DFT results

AgPdV2S4 [P-3m1] by DFT (PBEsol) (remark: without LO-TO splitting) → highest zone-center phonon 532 cm⁻¹
AgLaCaTe3 [P21/m] by SevenNet-l3i5+D3(BJ) (machine-learned potential) (remark: without LO-TO splitting) → highest zone-center phonon 184 cm⁻¹
IrMoTaTi [F-43m] by DFT (PBEsol) (remark: without LO-TO splitting) → highest zone-center phonon 250 cm⁻¹
La2OS2 [Cmc21] by SevenNet-l3i5 (machine-learned potential) (remark: without LO-TO splitting) → highest zone-center phonon 363 cm⁻¹
Mo2WO6 [P42/mnm] by DFT (PBEsol) (remark: without LO-TO splitting) → highest zone-center phonon 742 cm⁻¹
ZrCaO3 [R-3] by rigid-ion Morse (force field) (remark: without LO-TO splitting) → highest zone-center phonon 760 cm⁻¹
TiFe2Al5 [I4/mmm] by EAM (force field) (remark: without LO-TO splitting) → highest zone-center phonon 295 cm⁻¹
CuNiCo2 [R3m] by DFT (PBEsol) (remark: without LO-TO splitting) → highest zone-center phonon 307 cm⁻¹